## elementary step Mo(NH)(PF3)* → MoN(PF3)* + H* on β-Mo2N(001) (Mo/N termination)
harmonic transition-state theory on rev-vdW-DF2 results
remark: this method missed its lab check on barriers
200 °C forward rate constant, log10(k/s⁻¹): 0.4

## elementary reaction Ti(CH3)Cl3* → Ti(CH2)Cl3* + H* on the Si-terminated (111) surface of C54-phase TiSi2 at a preadsorbed I coverage of 5.9 nm⁻², 1.36 nm² surface supercell
harmonic transition-state theory on r2SCAN+rVV10//rev-vdW-DF2 results
remark: the same calculation in rev-vdW-DF2 missed its lab check on clean surfaces' barriers; an adsorbed state may be short-lived; the layer has a lower arrangement that the search missed; the surface itself rearranges; may be too fast, as any rise to the separated fragments isn't counted
200 °C forward rate constant, log10(k/s⁻¹): -7.2
300 °C forward rate constant, log10(k/s⁻¹): -3.9
400 °C forward rate constant, log10(k/s⁻¹): -1.6

## reaction Al(N(CH3)2)(Me-amd)* → Al(Me-amd)* + N(CH3)2* on Al/Cu-terminated η2-CuAl(001) (axes b < c < a), Me-amd: N,N'-dimethylacetamidinate
harmonic transition-state theory on optB88-vdW//rev-vdW-DF2 results
remark: the same calculation in rev-vdW-DF2 missed its lab check on barriers; the barrier may be too low, as DFT didn't follow the whole path
200 °C forward rate constant, log10(k/s⁻¹): -3.6
300 °C forward rate constant, log10(k/s⁻¹): -0.5
400 °C forward rate constant, log10(k/s⁻¹): 1.6
common logarithm of the rate constant of the back reaction in s⁻¹ per site, at 300 °C and unit coverages: 3.5

## elementary step MoCl5* + H* ⟶ MoCl4* + HCl* on H-precovered Mo(321) at 10.8 H per nm², 1.11 nm² surface supercell
harmonic transition-state theory on RPBE//rev-vdW-DF2 results
remark: it may split as it lands; the barrier may be far too high, as the path may not begin at the reactant's lowest pose; the layer rearranges into a higher form than its reference, and a lower one may exist; the path's real top is probably higher; only an estimate, as no saddle converged; may be too fast, as any rise to the separated fragments isn't counted
log10(k_f/s⁻¹) at 200 °C, per site at unit coverages: -3.1
log10(k_f/s⁻¹) at 300 °C, per site at unit coverages: 0.3
log10(k_f/s⁻¹) at 400 °C, per site at unit coverages: 2.7

## the reaction CH2CNH* → CH2CN* + H* on Ni/Si-terminated NiSi(010) (axes b < a < c)
harmonic transition-state theory on r2SCAN+rVV10//rev-vdW-DF2 results
remark: the same calculation in rev-vdW-DF2 missed its lab check on barriers
200 °C forward rate constant, log10(k/s⁻¹): -1.5
300 °C forward rate constant, log10(k/s⁻¹): 1.1
400 °C forward rate constant, log10(k/s⁻¹): 2.8
common logarithm of the rate constant of the back reaction in s⁻¹ per site, at 300 °C and unit coverages: 3.1
log10 of the fraction of gas-phase collisions with the surface that lead to reaction at 300 °C: 0.0

## reaction of adsorbed Al(CH3)2Cl with adsorbed ZrBr4 to adsorbed Al(CH3)2BrCl and adsorbed ZrBr3 on Al-terminated D0₂₃-ZrAl3(110)
harmonic transition-state theory on optB88-vdW//rev-vdW-DF2 results
remark: the same calculation in rev-vdW-DF2 missed its lab check on barriers; the saddle is only one stage's, and another may be higher; a much lower path may exist; DFT didn't follow the whole path
log10(k_f/s⁻¹) at 200 °C, per site at unit coverages: -4.2
log10(k_f/s⁻¹) at 300 °C, per site at unit coverages: -1.1
log10(k_f/s⁻¹) at 400 °C, per site at unit coverages: 1.0
common logarithm of the rate constant of the back reaction in s⁻¹ per site, at 300 °C and unit coverages: 3.5

## Hf(NH2)(HI)I* formation from Hf(NH3)I2* on Hf/N-terminated HfN(100)
harmonic transition-state theory on RPBE//rev-vdW-DF2 results
remark: only an estimate, as no saddle converged
200 °C forward rate constant, log10(k/s⁻¹): -1.2
300 °C forward rate constant, log10(k/s⁻¹): 1.3
400 °C forward rate constant, log10(k/s⁻¹): 3.0
log10(k_−1/s⁻¹), reverse step, T = 300 °C: 11.9

## surface reaction SiFI2_ads → SiFI_ads + I_ads on tetragonal MoSi2(110) terminated by both Mo and Si atoms
harmonic transition-state theory on RPBE//rev-vdW-DF2 results
200 °C forward rate constant, log10(k/s⁻¹): 10.9
300 °C forward rate constant, log10(k/s⁻¹): 11.2
400 °C forward rate constant, log10(k/s⁻¹): 11.4
common logarithm of the rate constant of the back reaction in s⁻¹ per site, at 300 °C and unit coverages: 12.1

## dissociation of adsorbed Ti(N(CH3)2)2Cl2 into adsorbed Ti(N(CH3)2)Cl2 and adsorbed N(CH3)2 on Si/Ti-terminated Ti5Si3(0001)
harmonic transition-state theory on r2SCAN+rVV10//rev-vdW-DF2 results
remark: the same calculation in rev-vdW-DF2 missed its lab check on barriers; run without spin, with rev-vdW-DF2's change with spin added; the program warned about an electronic state; the barrier may be far too high, as the path may not begin at the reactant's lowest pose; it probably has a faster way to split
200 °C forward rate constant, log10(k/s⁻¹): 6.2
300 °C forward rate constant, log10(k/s⁻¹): 7.3
400 °C forward rate constant, log10(k/s⁻¹): 8.1
common logarithm of the rate constant of the back reaction in s⁻¹ per site, at 300 °C and unit coverages: -2.1
log10 of the fraction of gas-phase collisions with the surface that lead to reaction at 300 °C: 0.0

## TaF5(a) → TaF4(a) + F(a) on Si-terminated TaSi2(10-12) predosed to a coverage of 13.8 H atoms/nm², 1.53 nm² surface supercell
harmonic transition-state theory on optB88-vdW//rev-vdW-DF2 results
remark: the same calculation in rev-vdW-DF2 missed its lab check on clean surfaces' barriers; the layer rearranges into a higher form than its reference, and a lower one may exist; may be too fast, as any rise to the separated fragments isn't counted
200 °C forward rate constant, log10(k/s⁻¹): 2.7
300 °C forward rate constant, log10(k/s⁻¹): 4.3
400 °C forward rate constant, log10(k/s⁻¹): 5.5
log10 of the unblocked reaction probability per gas-surface encounter at 300 °C (no blocking by the layer): -6.0

## elementary step RuCl2(CO)3* → RuCl2(CO)2* + CO* over Ru(0001) in the presence of 7.9 preadsorbed NH species per nm², 1.02 nm² surface supercell
harmonic transition-state theory on rev-vdW-DF2 results
remark: this method missed its lab check on clean surfaces' barriers; the layer rearranges into a higher form than its reference, and a lower one may exist; the barrier may be too high, as the path starts above the reactants' lowest state; may be too fast, as any rise to the separated fragments isn't counted
200 °C forward rate constant, log10(k/s⁻¹): 8.6
300 °C forward rate constant, log10(k/s⁻¹): 9.4
400 °C forward rate constant, log10(k/s⁻¹): 9.9

## reaction Rh(EtCp)* + O* → Rh* + cyclo[C(CH2CH3)(O)CHCHCHCH]* on Rh(211)
harmonic transition-state theory on optB88-vdW//rev-vdW-DF2 results
remark: the same calculation in rev-vdW-DF2 missed its lab check on barriers; an adsorbate's ring lies on the surface, and has nearly left its metal; the saddle is only one stage's, and another may be higher; DFT didn't follow the whole path
log10(k_f/s⁻¹) at 200 °C, per site at unit coverages: -10.1
log10(k_f/s⁻¹) at 300 °C, per site at unit coverages: -6.2
log10(k_f/s⁻¹) at 400 °C, per site at unit coverages: -3.5

## cyclo[CCHCHCHCH]_ad + O_ad → cyclo[CCCHCHCH]_ad + OH_ad on the (100) surface of Ir
harmonic transition-state theory on rev-vdW-DF2 results
remark: this method missed its lab check on barriers
log10(k_f/s⁻¹) at 200 °C, per site at unit coverages: 2.9
log10(k_f/s⁻¹) at 300 °C, per site at unit coverages: 4.6
log10(k_f/s⁻¹) at 400 °C, per site at unit coverages: 5.8
common logarithm of the rate constant of the back reaction in s⁻¹ per site, at 300 °C and unit coverages: 3.8

## Si2H6* → 2 SiH3* at the Si-terminated CoSi2(111) surface covered beforehand by 6.3 CH2CHCH2 per square nanometre, 1.12 nm² surface supercell
harmonic transition-state theory on optB88-vdW//rev-vdW-DF2 results
remark: the same calculation in rev-vdW-DF2 missed its lab check on clean surfaces' barriers; the surface itself rearranges; the search may have missed a lower arrangement of the layer; no saddle, and the path may rise further
200 °C forward rate constant, log10(k/s⁻¹): -15.6
300 °C forward rate constant, log10(k/s⁻¹): -10.3
400 °C forward rate constant, log10(k/s⁻¹): -6.7
log10 of the unblocked reaction probability per gas-surface encounter at 300 °C (no blocking by the layer): -20.9

## reaction Ni(tmeda)Cl2* → NiCl2* + tmeda* on Ni(111), tmeda: tetramethylethylenediamine
harmonic transition-state theory on RPBE//rev-vdW-DF2 results
remark: may be bound too weakly, as this method favours another spin; the barrier may be far too high, as the path may not begin at the reactant's lowest pose; it probably has a faster way to split; only an estimate, as no saddle converged
200 °C forward rate constant, log10(k/s⁻¹): 7.5
300 °C forward rate constant, log10(k/s⁻¹): 8.5
400 °C forward rate constant, log10(k/s⁻¹): 9.2
common logarithm of the rate constant of the back reaction in s⁻¹ per site, at 300 °C and unit coverages: 9.7
log10 of the fraction of gas-phase collisions with the surface that lead to reaction at 300 °C: -6.9

## the reaction AlH(EtCp)* → AlH* + (EtCp)* on Al/Ru-terminated RuAl(110)
harmonic transition-state theory on optB88-vdW//rev-vdW-DF2 results
remark: the same calculation in rev-vdW-DF2 missed its lab check on barriers; an adsorbate's ring lies on the surface, and has nearly left its metal
200 °C forward rate constant, log10(k/s⁻¹): 8.1
300 °C forward rate constant, log10(k/s⁻¹): 9.2
400 °C forward rate constant, log10(k/s⁻¹): 9.9

## the reaction Ir(cyclo[CCHCHCHCH])(C2H4)2* → Ir(C2H4)2* + cyclo[CCHCHCHCH]* on Si-terminated IrSi(011) (axes b < a < c)
harmonic transition-state theory on optB88-vdW//rev-vdW-DF2 results
remark: the same calculation in rev-vdW-DF2 missed its lab check on barriers; an adsorbate's ring lies on the surface, and has nearly left its metal
200 °C forward rate constant, log10(k/s⁻¹): 3.0
300 °C forward rate constant, log10(k/s⁻¹): 4.8
400 °C forward rate constant, log10(k/s⁻¹): 6.1

## *NH2 + *O → *NH + *OH on ScSi(010) (Sc/Si-terminated, cell axes c < a < b)
harmonic transition-state theory on optB88-vdW//rev-vdW-DF2 results
remark: the same calculation in rev-vdW-DF2 missed its lab check on barriers
log10(k_f/s⁻¹) at 200 °C, per site at unit coverages: 1.8
log10(k_f/s⁻¹) at 300 °C, per site at unit coverages: 3.7
log10(k_f/s⁻¹) at 400 °C, per site at unit coverages: 5.1
common logarithm of the rate constant of the back reaction in s⁻¹ per site, at 300 °C and unit coverages: 10.3

## surface reaction Si2Cl6(a) → 2 SiCl3(a) on Si-terminated NbSi2 (10-12) precovered with 7.8 Cl per square nanometre, 1.53 nm² surface supercell
harmonic transition-state theory on optB88-vdW//rev-vdW-DF2 results
remark: the same calculation in rev-vdW-DF2 missed its lab check on clean surfaces' barriers; the surface itself rearranges; the layer rearranges into a lower form than its reference; counts from the reactant's rearranged layer; the top may be too high, as its layer is in a higher form than the reactant's; only an estimate, as no saddle converged; may be too fast, as any rise to the separated fragments isn't counted
200 °C forward rate constant, log10(k/s⁻¹): -29.2
300 °C forward rate constant, log10(k/s⁻¹): -21.6
400 °C forward rate constant, log10(k/s⁻¹): -16.2

## reaction Cu(P(CH3)3)(acac)* → Cu(CH3C(O)CHC(CH2)O)(P(CH3)3)* + H* on Al-terminated θ-CuAl2(001) precovered with 5.5 C2H5 per nm², 1.83 nm² cell, acac: acetylacetonate
harmonic transition-state theory on optB88-vdW//rev-vdW-DF2 results
remark: the same calculation in rev-vdW-DF2 missed its lab check on clean surfaces' barriers; the surface itself rearranges; an adsorbed state may be short-lived; it may split as it lands; the layer rearranges into a higher form than its reference, and a lower one may exist; may be too fast, as any rise to the separated fragments isn't counted
200 °C forward rate constant, log10(k/s⁻¹): -6.7
300 °C forward rate constant, log10(k/s⁻¹): -4.0
400 °C forward rate constant, log10(k/s⁻¹): -2.1

## the reaction Co(CH2CHCH2)(CO)3* → Co(CH2CHCH)(CO)3* + H* on Co/Si-terminated CoSi(100) precovered with 5.1 CH3 per nm², 1.56 nm² cell
harmonic transition-state theory on optB88-vdW//rev-vdW-DF2 results
remark: the same calculation in rev-vdW-DF2 missed its lab check on clean surfaces' barriers; may be too fast, as any rise to the separated fragments isn't counted
200 °C forward rate constant, log10(k/s⁻¹): 7.6
300 °C forward rate constant, log10(k/s⁻¹): 8.6
400 °C forward rate constant, log10(k/s⁻¹): 9.2
log10 of the unblocked reaction probability per gas-surface encounter at 300 °C (no blocking by the layer): 0.0

## Co(CO)4* → Co(CO)3* + CO* on the (110) face of CoAl, Al/Co-terminated, with 3.3 C2H5 nm⁻² preadsorbed, 0.91 nm² surface supercell
harmonic transition-state theory on RPBE//rev-vdW-DF2 results
remark: it may split as it lands; the barrier may be too high, as the path starts above the reactants' lowest state; may be too fast, as any rise to the separated fragments isn't counted
200 °C forward rate constant, log10(k/s⁻¹): 2.9
300 °C forward rate constant, log10(k/s⁻¹): 4.5
400 °C forward rate constant, log10(k/s⁻¹): 5.7

## CH2N(ads) → CH2(ads) + N(ads) on the Pt(111) surface
harmonic transition-state theory on optB88-vdW//rev-vdW-DF2 results
remark: the same calculation in rev-vdW-DF2 missed its lab check on barriers
200 °C forward rate constant, log10(k/s⁻¹): -4.7
300 °C forward rate constant, log10(k/s⁻¹): -1.6
400 °C forward rate constant, log10(k/s⁻¹): 0.7
common logarithm of the rate constant of the back reaction in s⁻¹ per site, at 300 °C and unit coverages: 0.4

## CH4* ⟶ CH3* + H* on a 5.2 nm⁻² CH3-precovered, Si-terminated NiSi2(111) surface, 1.15 nm² surface supercell
harmonic transition-state theory on r2SCAN+rVV10//rev-vdW-DF2 results
remark: the same calculation in rev-vdW-DF2 missed its lab check on clean surfaces' barriers
200 °C forward rate constant, log10(k/s⁻¹): -6.2
300 °C forward rate constant, log10(k/s⁻¹): -3.4
400 °C forward rate constant, log10(k/s⁻¹): -1.4
common logarithm of the rate constant of the back reaction in s⁻¹ per site, at 300 °C and unit coverages: -3.6
log10 of the unblocked reaction probability per gas-surface encounter at 300 °C (no blocking by the layer): -14.6